| formula | method | remark | thermochemical reaction threshold ΔE(0 K) [eV] |
|---|---|---|---|
| gas-phase dissociative ionization e⁻ + GaCl3(PMe3) → GaCl2(PMe3)⁺ + Cl + 2 e⁻ | PBE0-D3(BJ)//ωB97X-D3(BJ) | not checked against measurements | 10.39 |